[PET-OMat-S (machine-learned potential)] Sc-Ru-Pt compound Sc3RuPt2 [P4/mmm, #123]: shear modulus (VRH average) = 55.81 GPa, aggregate Young's modulus Y (VRH) = 147.4 GPa, elastic stiffness constant C11 = 205.9 GPa, elastic stiffness constant C12 = 110.8 GPa, elastic stiffness constant C13 = 97.97 GPa, elastic stiffness constant C33 = 207.8 GPa
[PET-MAD-S 1.6 (machine-learned potential)] InAl2GaAsSb3 [Pm, #6]: shear modulus (VRH average) = 27.00 GPa, aggregate Young's modulus Y (VRH) = 69.06 GPa, largest normal-mode wavenumber at the simulation cell's Brillouin-zone center = 326.9 cm^-1, E_mix (ref. InAl3AsSb3 and InGa3AsSb3, both Pm) = -9.512 meV atom⁻¹, ν_H = 0.279, Vickers hardness (empirical model) = 4.078 GPa
[PET-MAD-S 1.6 (machine-learned potential)] Ta-Nb compound TaNb2 [Cmcm, #63]: shear modulus (VRH average) = 20.28 GPa, aggregate Young's modulus Y (VRH) = 57.43 GPa, ν_H = 0.416, longitudinal wave velocity of the polycrystalline aggregate = 3.558 km/s, polycrystalline transverse sound velocity = 1.349 km/s, Debye temperature from elastic constants = 173.2 K
[MACE-MPA-0 (machine-learned potential)] KNaSe [P4/nmm]: shear modulus (VRH average) = 11.08 GPa, aggregate Young's modulus Y (VRH) = 28.14 GPa, elastic stiffness constant C11 = 39.57 GPa, elastic stiffness constant C12 = 4.73 GPa, elastic stiffness constant C13 = 15.01 GPa, elastic stiffness constant C33 = 34.93 GPa
[SevenNet-l3i5 (machine-learned potential)] Ta2WVC4 (tantalum tungsten vanadium carbide) [Pmm2, #25]: shear modulus (VRH average) = 154.3 GPa, aggregate Young's modulus Y (VRH) = 383.3 GPa, ν_H = 0.242, longitudinal wave velocity of the polycrystalline aggregate = 6.027 km/s, polycrystalline transverse sound velocity = 3.518 km/s, Debye temperature from elastic constants = 526.7 K
[MACE-MPA-0 (machine-learned potential)] V6CO2 [P-31m, #162]: shear modulus (VRH average) = 37.02 GPa, aggregate Young's modulus Y (VRH) = 101.6 GPa, elastic stiffness constant C11 = 177.7 GPa, elastic stiffness constant C12 = 84.49 GPa, elastic stiffness constant C13 = 129.7 GPa, elastic stiffness constant C33 = 157.2 GPa
[EAM (force field)] ZrPd3Au2 [Cmmm]: shear modulus (VRH average) = 26.72 GPa, aggregate Young's modulus Y (VRH) = 75.51 GPa, ν_H = 0.413, longitudinal wave velocity of the polycrystalline aggregate = 3.725 km/s, polycrystalline transverse sound velocity = 1.434 km/s, Debye temperature from elastic constants = 187.8 K
[DFT (PBEsol)] ordered LaSb0.5As0.5 [P4/mmm, #123]: shear modulus (VRH average) = 35.48 GPa, aggregate Young's modulus Y (VRH) = 89.60 GPa, largest normal-mode wavenumber at the simulation cell's Brillouin-zone center = 159.3 cm^-1, E_mix (ref. LaSb and LaAs, both Fm-3m) = 46.56 meV atom⁻¹, ν_H = 0.263, longitudinal wave velocity of the polycrystalline aggregate = 4.173 km/s
[DFT (PBEsol)] SrCaAg2P2 (strontium calcium silver phosphide) [P-3m1, #164]: shear modulus (VRH average) = 40.11 GPa, aggregate Young's modulus Y (VRH) = 100.3 GPa, elastic stiffness constant C11 = 158.1 GPa, elastic stiffness constant C12 = 62.00 GPa, elastic stiffness constant C13 = 32.57 GPa
[PET-MAD-S 1.6 (machine-learned potential)] HfGeO4 [I-4m2, #119]: shear modulus (VRH average) = 49.12 GPa, aggregate Young's modulus Y (VRH) = 135.9 GPa, elastic stiffness constant C11 = 316.6 GPa, elastic stiffness constant C12 = 126.6 GPa, elastic stiffness constant C13 = 150.7 GPa, elastic stiffness constant C33 = 267.7 GPa
[PET-OMat-S (machine-learned potential)] V2Ni5Pd [I4/mmm]: shear modulus (VRH average) = 86.76 GPa, aggregate Young's modulus Y (VRH) = 227.1 GPa, largest normal-mode wavenumber at the simulation cell's Brillouin-zone center = 285.3 cm^-1, E_mix (ref. VPd3 and VNi3, both Pm-3m) = 37.02 meV atom⁻¹, ν_H = 0.309, longitudinal wave velocity of the polycrystalline aggregate = 5.994 km/s
[PET-OMAD-S (machine-learned potential)] Zr2AlIn [Pmmm]: shear modulus (VRH average) = 52.59 GPa, aggregate Young's modulus Y (VRH) = 134.4 GPa, ν_H = 0.278, longitudinal wave velocity of the polycrystalline aggregate = 5.036 km/s, polycrystalline transverse sound velocity = 2.794 km/s, Debye temperature from elastic constants = 341.4 K